Simulation summary

According to CCSD(T)//ωB97X-D3(BJ), the gas-phase dissociative electron attachment e⁻ + AsOBr3 → AsOBr2 + Br⁻ (remark: not checked against measurements) has a minimum energy thermochemically required for the reaction at 0 K of -1.00 eV.

At the HSE06 on r2SCAN geometries level, ruthenium diffusion via vacancies in AlCV₂ (P6₃/mmc) (on Al's site, paired with a vacancy of Al) (remark: not checked against measurements; a hybrid on so coarse a k-mesh is unreliable in a metal; activation energies built on it missed their lab check) shows an activation energy for migration within the (001) plane of 1.24 eV and a highest saddle-point energy for solute jumps, relative to the most stable solute–vacancy pair of 1.24 eV.

According to r2SCAN+rVV10, h-BN-like Ga₀.₇₅Sc₀.₂₅N with 16.7% In substitution on the cation sublattice, layers constrained to be planar (stress-free, one quasi-random Ga28Sc12In8N48 cell) has an effective coordination number around N of 4.0 and a mean bond length at N sites of 2.048 Å.

At the r2SCAN+rVV10//rev-vdW-DF2 level, CH3CH2CH2CH adsorbed on Al-terminated θ-CuAl2(001) (remark: the same calculation in rev-vdW-DF2 missed its lab check) shows an E_f (vs. CH₄(g), H₂(g)) of 2.31 eV.

According to r2SCAN+rVV10, the band of the C-O stretch of CO bonded to Mo (the higher in wavenumber of 2 such; one mode per cell) at the reacting site after the step Mo(CO)6 → Mo(CO)5* + CO on β-Si₃N₄(0001) covered with NH₂ (6.0 nm⁻²) and NH (6.0 nm⁻²) (1.5 nm² cell) (remark: not checked against measurements; the product may have lower forms) has an IR intensity per cell with the field normal to the surface of 100 km/mol.

At the PBEsol ΔSCF on r2SCAN geometries level, the V_O–As_Ge center in tetragonal GeO₂ (charge +1, atom: As with 5 O at 1.90 to 2.03 Å, part of the defect) (remark: such values missed their lab check) shows an As 3d core-level binding energy shift relative to substitutional As on the Ge site in charge state +1 of -1.30 eV.

At the LAK with a full core hole on r2SCAN geometries level, the mean spectrum of 8 random O atoms in amorphous In-Ga-Zn-O (In:Ga:Zn = 3:1:1) (defect-free, quenched sample 1, 1 eV broadening, energy scale calibrated to ZnO's measured peak) (remark: not checked against measurements; a learned potential made the glass) shows an O K-edge absorption cross section at the 1st of 2 peaks of 0.90 Mb and an O K-edge absorption cross section at the 2nd of 2 peaks of 0.34 Mb.

At the HSE06-D3(BJ)//r2SCAN+rVV10 level, the reaction O-H* + Hf(MeCp)2Me(OMe) → O-Hf(MeCp)2(OMe)* + CH4 (Hf(MeCp)2Me(OMe) = methoxo(methyl)bis(methylcyclopentadienyl)hafnium) on amorphous TiO2 with 4.1 OH per nm² (1.46 nm² cell) (remark: not checked against measurements; one patch of a glass that a learned potential made) shows an adsorbed-product state energy with respect to the isolated reactants of -3.41 eV, an E(separated products) − E(separated reactants) of -3.05 eV and an E_des of the gaseous product of 0.35 eV.